Tc on Sn's site in rutile SnO2 (P42/mnm) (charge +2, spin 1/2, about D2h symmetry, nucleus: Sn with 6 O at 2.04 to 2.14 Å, 3.21 Å from the atom with the most spin, mean of 2 alike) was studied in PBEsol on HSE06 geometries (remark: the isotropic part lacks core polarization), where its ¹¹⁹Sn isotropic hyperfine parameter equals -994 MHz and its anisotropic part (A∥ − a)/2 of the ¹¹⁹Sn hyperfine interaction equals -22.8 MHz.

Within optB88-vdW//rev-vdW-DF2, cleavage of SiHCl3* into SiCl3* + H* on a Mo3Si(110) slab terminated by Si and pre-covered by 3.0 CO per nm² (1.35 nm² cell) (remark: the same calculation in rev-vdW-DF2 missed its lab check on clean surfaces' barriers; the clean surface's value is doubtful) is found to have a difference in gas-referenced transition-state energy between the covered and clean surfaces (covered − clean) of 0.02 eV.

The band of the antisymmetric C-H stretch of CH3 bonded to N (mixed with the antisymmetric C-H stretch of CH3 bonded to C; the higher in wavenumber of 2 such; 2 modes per cell) at the reacting site after the step N-H* + Mo(NtBu)2(NMe2)2 → N-Mo(NtBu)2(NMe2)* + HNMe2 on β-Si3N4(0001) functionalized with NH2 at 6.0/nm² and NH at 6.0/nm² (1.5 nm² cell) was studied in r²SCAN+rVV10 (remark: such values missed their lab check in r2SCAN+rVV10; the product may have lower forms), where its minimum harmonic wavenumber among the band's modes equals 3074 1/cm and its ν̃_harm of the band's highest-wavenumber component equals 3104 1/cm.

The H(i)-O(N) associate in hexagonal boron nitride (at the measured lattice, charge +1, spin 1/2, about Cs symmetry, nucleus: N with 3 B at 1.44 to 1.46 Å, 2.16 Å from the atom with the most spin, mean of 2 alike) was studied in DFT-HSE06, where its Np↑ − Np↓ in the atom's PAW sphere equals 0.098 electrons.

N on O's site next to Nb on Hf's site in monoclinic HfO2 (P21/c) (charge +1, spin 1/2, on the O site with 3 Hf at a mean 2.08 Å, about C1 symmetry, nucleus: O with 3 Hf at 2.02 to 2.16 Å, 2.8 Å from the atom with the most spin) was studied in r²SCAN on HSE06 geometries (remark: this charge is never the stable one; in a test radical the isotropic part was over 25% off the all-electron value), where its isotropic ¹⁷O hyperfine constant A_iso equals -11.0 MHz and its anisotropic ¹⁷O hyperfine coupling constant b (A∥ = a + 2b) equals -5.51 MHz.

H abstraction from HCOOH* forming COOH* and H* on Rh(211) functionalized with 1.7 acac per nm² (1.78 nm² cell, acac: acetylacetonate) was studied in r²SCAN+rVV10//rev-vdW-DF2 (remark: not checked against measurements; the slab's lower magnetic state isn't used), where its energy change of the surface reaction, each species adsorbed on its own equals -1.05 eV.

Within harmonic transition-state theory on RPBE//rev-vdW-DF2, CHCCHCHO* → CCHCHO* + CH* on Pt(111) (remark: the saddle has no imaginary mode on a rigid slab) is found to have a log10 of the forward rate coefficient in s⁻¹ at 200 °C of 2.2, a log10 of the forward rate coefficient in s⁻¹ at 300 °C of 4.1, a log10 of the forward rate coefficient in s⁻¹ at 400 °C of 5.4 and a lg(k_rev/s⁻¹) at 300 °C, site-normalised, unit coverages of -2.5.

Within harmonic transition-state theory on rev-vdW-DF2, the formation of OOH* and H* from H2O2* on the Ir(111) slab with EtCp preadsorbed at a surface density of 1.9 nm⁻² (1.61 nm² cell) (remark: this method missed its lab check on clean surfaces' barriers; an adsorbed state may be short-lived) is found to have a lg(k_rev/s⁻¹) at 300 °C, site-normalised, unit coverages of 9.3.

Within DFT-r2SCAN, an O atom (bonded to 2 Ga and 1 Zn; 2.48 Å from the defect) at an O vacancy with one H 4.2 Å away (charge -1; as H on metal; the missing O was bonded to 1 In and 2 Ga; the metals nearest to the vacant site are Zn at 1.7 Å, In at 1.8 Å, In at 2.3 Å, In at 2.4 Å and Ga at 3.5 Å) in amorphous oxide with a metal composition of In:Ga:Zn = 4:1:1 (remark: such values missed their lab check; a learned potential made the glass; metals trap two of the electrons, and in HSE06 such forms are almost never as stable as charge +1) is found to have an electric quadrupole coupling constant C_Q of the O-17 nucleus of 5.49 MHz and an EFG asymmetry parameter η of 0.36.

Within rev-vdW-DF2, the Ga_Si defect 3.3 Å beneath the Ni/Si-terminated (010) surface of NiSi (axes b < a < c) (remark: this method missed its lab check on pure metals) is found to have a Ga-on-Si defect formation energy E_f (chemical potentials: gas-phase GaH3 − 3/2 H2 for Ga, elemental solid for Si) of -1.24 eV and an impurity segregation energy, E(this site) − E(same site type 5.0 Å deep) of -0.04 eV.

interstitial oxygen close to the interface of SiO2 with the (1-100) face of 4H-SiC (0.0 Å into the 4H-SiC from interface 2, bonded to 1 C + 1 Si at charge +1, bonded to 2 Si at charge -2) was studied in DFT-HSE06 (remark: one site in one model; one charge is only metastable; this method missed its lab check), where its thermodynamic transition level ε(+1/0) relative to the 4H-SiC valence band maximum equals -0.11 eV, its EC − ε(+1/0) of 4H-SiC equals 3.25 eV, its +1/0 trap level above the valence band edge of amorphous SiO2 equals 2.39 eV and its EC − Et (+1/0, a-SiO2) equals 5.09 eV.

Within r²SCAN on HSE06 geometries, Tc(Zr) in monoclinic zirconia (charge -3, spin 1, about C1 symmetry, nucleus: O with 1 Tc at 1.98 Å and 2 Zr at 1.99 to 2.11 Å, 1.98 Å from the atom with the most spin) (remark: this charge is never the stable one; the ground state is unsure) is found to have an e²qQ/h for ¹⁷O of -1.47 MHz and a Voronoi spin population of the atom of 0.107 electrons.

Within DFT-PBEsol, an individual cobalt adatom on a two-monolayer pseudomorphic palladium film on Ru(0001) (remark: the same calculation in r2SCAN+rVV10 missed its lab check on metal adatoms; the added element's arrangement is assumed) is found to have an adsorption energy relative to the free atom (negative = bound) of -3.883 eV.

An In atom (with a share of the trapped electrons; neighbours O at 2.13, 2.17, 2.18 and 2.25 Å; nearest metal In at 3.07 Å; 1.74 Å from the defect) at an O vacancy (charge 0; the missing O was bonded to 4 In; nearest metals In at 1.7 Å, In at 2.2 Å, In at 2.4 Å, In at 2.8 Å and In at 3.3 Å) in amorphous In-Ga-O with In:Ga = 3:1 was studied in LAK ΔSCF on r²SCAN geometries (remark: not checked against measurements; a learned potential made the glass; it may ionize in a larger cell), where its XPS chemical shift ΔEb of the In 3d level relative to its mean in the defect-free film equals -0.50 eV.

Ag on Zn's site next to Na on Zn's site in zinc-blende ZnS (F-43m) (in its lowest form at each charge) was studied in DFT-r2SCAN (remark: not checked against measurements), where its relaxation volume for q = -1, EF at the VBM equals 18.1 Å³, its ΔV_rel (q = -1, EF = EC) equals 8.8 Å³, its min. slope of formation energy vs. (001) biaxial tensile strain across orientational variants of the defect, q = -1, EF = VBM equals -87 meV/%, its upper bound over defect orientations of the formation energy change per unit tensile biaxial strain in the (001) plane, charge -1, Fermi level at VBM equals -40 meV/%, its strain sensitivity of the defect formation energy under [110] uniaxial tensile stress, signed minimum over orientations (q = -1, Fermi level at VBM) equals -51 meV/% and its formation energy change per unit tensile strain under [110] uniaxial stress, highest value over orientations, q = -1, EF at the valence band maximum equals 4 meV/%.

Si3H8* → SiH3SiH2SiH2* + H* on Cl-precovered, Si-terminated CoSi2(111) (9.0 Cl/nm²) (1.12 nm² cell) was studied in harmonic transition-state theory on RPBE//rev-vdW-DF2 (remark: the surface itself rearranges; the layer rearranges into a higher form than its reference, and a lower one may exist; may include a further rebuilding of the surface; a lower path may have been missed; the reactant is unbound in this method, so this means little), where its log10 of the forward rate coefficient in s⁻¹ at 200 °C equals -19.8, its log10 of the forward rate coefficient in s⁻¹ at 300 °C equals -14.3 and its log10 of the forward rate coefficient in s⁻¹ at 400 °C equals -10.4.

a bilayer of H-MoSeTe (Se-Mo-Te from the bottom) in AbA CaC stacking (sites lettered from the bottom, anions in capitals) was studied in r²SCAN+rVV10 (remark: not checked against measurements), where its valence band maximum at the K point with respect to the top-surface vacuum level equals -4.273 eV, its proportion of the valence-band-edge state localised in layer 1 from the bottom equals 99 %, its proportion of the valence-band-edge state localised in layer 2 from the bottom equals 1 %, its vacuum-aligned CBM at K (top-side vacuum reference) equals -3.573 eV, its fraction of the CBM state localized on layer 1 from the bottom equals 0.00 % and its fraction of the CBM state localized on layer 2 from the bottom equals 100 %.

gaseous ZrH(iPr)3 (name: hydridotriisopropylzirconium) was studied in G0W0@ωB97X-D3(BJ)//ωB97X-D3(BJ) (remark: not checked against measurements), where its EB of occupied level 1 (numbered from the HOMO, degenerate levels grouped) equals 8.0 eV, its EB of occupied level 2 (numbered from the HOMO, degenerate levels grouped) equals 8.4 eV, its EB of occupied level 3 (numbered from the HOMO, degenerate levels grouped) equals 9.1 eV, its EB of occupied level 4 (numbered from the HOMO, degenerate levels grouped) equals 11.8 eV, its EB of occupied level 5 (numbered from the HOMO, degenerate levels grouped) equals 12.1 eV and its EB of occupied level 6 (numbered from the HOMO, degenerate levels grouped) equals 12.4 eV.

Within LAK on r²SCAN geometries, an O atom (bonded to 3 In; 3.75 Å from the defect) at an O vacancy holding two H (charge +2; as one H on metal and a hydroxyl; the missing O was bonded to 3 In; nearest metals In at 1.9 Å, In at 2.2 Å, In at 2.7 Å, In at 3.1 Å and In at 3.3 Å) in amorphous In-Zn-O with In:Zn = 5:1 (remark: such values missed their lab check; a learned potential made the glass) is found to have an electric quadrupole coupling constant C_Q of the O-17 nucleus of 4.39 MHz.

Bi(Y) in rhombohedral yttrium oxyfluoride was studied in G0W0 from r²SCAN + r²SCAN relaxation energies (remark: spin-orbit coupling matters here, and is left out; the carriers may be the host's own; a charge may not be stable; the host's gap may be too narrow; not converged with the cell's size; not checked against measurements), where its transition level ε(+2/+1) measured from the VBM equals 1.26 eV.

Within HSE06 on r²SCAN geometries, a metal with a share of the trapped electrons at an O vacancy holding one H (charge -1; with two electrons trapped on metals) in amorphous oxide with a metal composition of In:Ga:Zn = 2:1:1 (remark: such values missed their lab check; a learned potential made the glass; most sites may ionize in a larger cell; some sites aren't minima in HSE06; some sites include a lasting rearrangement of the glass; most sites are probably less stable than at charge +1) is found to have a mean abs(C_Q) of ⁶⁷Zn for 5 sites with Zn as that atom of 27.6 MHz, a min abs(C_Q) of ⁶⁷Zn over 5 sites where the atom is Zn of 17.8 MHz, a largest absolute ⁶⁷Zn quadrupole coupling constant C_Q among 5 sites occupied by Zn of 43.3 MHz, a 1σ variation over 5 Zn sites in the unsigned ⁶⁷Zn NMR quadrupolar coupling C_Q of 9.6 MHz, an absolute ⁷¹Ga C_Q (mean of 21 sites where that metal is Ga) of 22.0 MHz and a smallest magnitude of the ⁷¹Ga quadrupole coupling constant C_Q over 21 sites where the metal is Ga of 8.8 MHz.

Within DFT (LDA), anatase TiO2 with 2 Nd for Ti and 1 O vacancy in 16 formula units (lowest arrangement found, stress-free, space group Pm, the ideal anatase cell's axes a ≤ b) (remark: the same calculation in r2SCAN+rVV10 missed its lab check; the anatase cell is partly reconstructed; functionals give different space groups; the cell is polar, so this may be a frozen ferroelectric's response) is found to have a soft TO mode frequency for E ∥ a of 36 1/cm, a frequency of the soft mode polarized along b of 265 1/cm, a soft TO mode frequency for E ∥ c of 316 1/cm, a Δε_soft/ε_ion along a of 0.34, a relative weight of the soft mode in the phonon part of the permittivity (E ∥ b) of 0.25 and a soft-mode fraction of the ionic dielectric constant along c of 0.14.

A Ga atom (bonded to 4 O; 2.69 Å from the defect) at interstitial H (charge -1; as a hydroxyl; nearest metals Zn at 2.3 Å, Zn at 2.4 Å, Ga at 2.7 Å, Zn at 2.9 Å and Ga at 3.0 Å) in amorphous oxide with a metal composition of In:Ga:Zn = 2:1:3 was studied in DFT-r2SCAN (remark: such values missed their lab check; a learned potential made the glass; it may ionize in a larger cell; metals trap two of the electrons, and in HSE06 such forms are almost never as stable as charge +1), where its ⁷¹Ga quadrupole coupling C_Q (eQV_zz/h) equals 18.3 MHz and its EFG asymmetry parameter η equals 0.46.

Within DFT-PBEsol, the band of the antisymmetric C-H stretch of CH3 bonded to O (6 modes per cell) at the reacting site before the step O-Hf(OMe)3* + H2S → O-Hf(OMe)2(SH)* + MeOH (earlier: Hf(OMe)4 monomer binds at O-H and loses OMe as MeOH) on hydroxylated α-cristobalite SiO2(101) (single silanols, 4.9 OH/nm²) (1.6 nm² cell) (remark: not checked against measurements) is found to have an integrated IR absorption intensity per cell, polarised along the surface normal of 23 km/mol.